Calculated properties

| Crystal | Space group | Theory | Result |
|---|---|---|---|
| hafnium zirconium oxide (Hf<sub>3</sub>ZrO) | Cm | r2SCAN | coherence length without defects 424 nm; London penetration depth without defects in r2SCAN 99 nm; product of λ and the phonons' mean square energy in r2SCAN 144 meV²; logarithmic mean energy of the phonons that couple in r2SCAN 13.6 meV |
| AlZr6N4 | Cmcm | r²SCAN+rVV10 | shear modulus 115 GPa; Young's modulus 289 GPa |